Calculated properties

r²SCAN run on BeMgSn₂Sb₄ [I-42m, tetragonal] finished: lowest zone-center optical phonon frequency (negative if imaginary) = 54.65 1/cm
SG4 run on In₃Al₂AsSb₄ [R3m, rhombohedral] finished: average volume per atom = 30.9 Å3/atom
r²SCAN run on Cu₂ZrTe₃ [C2/m, monoclinic] finished: lowest zone-center optical phonon frequency (negative if imaginary) = 42.87 1/cm
OFR2 run on LaInAl₃ [I4mm, tetragonal] finished: calculated band gap = 0.00 eV
HSE run on Ba₆CoNi₂Ge₃ [Cm, monoclinic] finished: magnetic moment = 0.22 μB/atom
AM05 run on SrCuTeF [P4/nmm, tetragonal] finished: average volume per atom = 20.3 Å3/atom
WC run on HfZrCSe [R3m, rhombohedral] finished: electronic density of states near the Fermi level (within about 0.2 eV) = 0.112 states/eV per atom
GGA-PBEsol run on CdHg₂In₃Sb₃Se₃ [Cm, monoclinic] finished: average volume per atom = 31.7 Å3/atom